Computed values

Within r²SCAN, Ag₃IF₃ in C2/m, No. 12 is found to have a wavelength (dip in reflectance) of 440 nm and a reflectance (dip in reflectance) of 6 %.

Within r²SCAN, YMgPd₄Ga₂ in P4/mmm, No. 123 is found to have a wavelength (dip in reflectance) of 390 nm and a reflectance (dip in reflectance) of 36 %.

Y3PdPt2Sn3 in P-62m was studied in r²SCAN, where its wavelength (dip in reflectance) equals 480 nm and its reflectance (dip in reflectance) equals 40 %.

Within r²SCAN, TiPdCu in I4mm, No. 107 is found to have a wavelength (dip in reflectance) of 530 nm and a reflectance (dip in reflectance) of 43 %.

Y₂BiO₂ in I4/mmm, No. 139 was studied in r²SCAN, where its wavelength (dip in reflectance) equals 510 nm and its reflectance (dip in reflectance) equals 9 %.

Within r²SCAN, Cu₆GaAl in Pmm2, No. 25 is found to have a wavelength (dip in reflectance) of 450 nm and a reflectance (dip in reflectance) of 33 %.

BaMg₂Au₂Ga₂ in R3̄m, No. 166 was studied in r²SCAN, where its wavelength (dip in reflectance) equals 460 nm and its reflectance (dip in reflectance) equals 43 %.

SrLaAuZn in P4mm was studied in r²SCAN, where its wavelength (dip in reflectance) equals 580 nm and its reflectance (dip in reflectance) equals 61 %.

Within r²SCAN, La₃YAu₄ in P4/mmm, No. 123 is found to have a wavelength (dip in reflectance) of 390 nm and a reflectance (dip in reflectance) of 24 %.

Ba₂Pd₂Ga in R3̄m, No. 166 was studied in r²SCAN+rVV10, where its wavelength (dip in reflectance) equals 580 nm and its reflectance (dip in reflectance) equals 38 %.

Y₆Mg₂₃Si in Fm3̄m, No. 225 was studied in r²SCAN, where its wavelength (dip in reflectance) equals 700 nm and its reflectance (dip in reflectance) equals 61 %.

HfCuGaAl in Pmmm, No. 47 was studied in r²SCAN, where its wavelength (dip in reflectance) equals 570 nm and its reflectance (dip in reflectance) equals 47 %.

Within r²SCAN, Ta₇W in R3̄m, No. 166 is found to have a wavelength (dip in reflectance) of 570 nm and a reflectance (dip in reflectance) of 41 %.

La₃Rh₄Si₄ in Immm, No. 71 was studied in r²SCAN, where its wavelength (dip in reflectance) equals 530 nm and its reflectance (dip in reflectance) equals 40 %.

Within r²SCAN, Ce₄Rh₁₂Si in Im3̄m, No. 229 is found to have a wavelength (dip in reflectance) of 650 nm and a reflectance (dip in reflectance) of 48 %.

Within r²SCAN, Sc3Cu2Zn3 in P-62m is found to have a wavelength (dip in reflectance) of 600 nm and a reflectance (dip in reflectance) of 55 %.

Within r²SCAN, LaPt₂Si₃ in I4/mmm, No. 139 is found to have a wavelength (dip in reflectance) of 510 nm and a reflectance (dip in reflectance) of 40 %.

Within r²SCAN+rVV10, AgAu₂SnTe₄ in I4̄2m, No. 121 is found to have a wavelength (dip in reflectance) of 610 nm and a reflectance (dip in reflectance) of 25 %.

Within r²SCAN, LaRh₃Bi₂ in P2₁/m, No. 11 is found to have a wavelength (dip in reflectance) of 480 nm and a reflectance (dip in reflectance) of 40 %.

Within r²SCAN+rVV10, MgSn₃Te₄ in P4/mmm, No. 123 is found to have a wavelength (dip in reflectance) of 520 nm and a reflectance (dip in reflectance) of 52 %.

Within r²SCAN, BaRh2Si2 in I4/mmm is found to have a wavelength (dip in reflectance) of 420 nm and a reflectance (dip in reflectance) of 37 %.

Within r²SCAN, Sc₄AuGaO in Cmcm, No. 63 is found to have a wavelength (dip in reflectance) of 440 nm and a reflectance (dip in reflectance) of 45 %.

NiRuGe₄ in I4/mcm, No. 140 was studied in r²SCAN, where its wavelength (dip in reflectance) equals 530 nm and its reflectance (dip in reflectance) equals 44 %.

CaNi in R3̄m, No. 166 was studied in r²SCAN+rVV10, where its wavelength (dip in reflectance) equals 570 nm and its reflectance (dip in reflectance) equals 42 %.